Computed values

Crystal & Symmetry & Method & Surface energy [J/m2] \\
\hline
2H-lanthanum dibromide (0001) surface & #194 & r²SCAN+D4 & 0.08 \\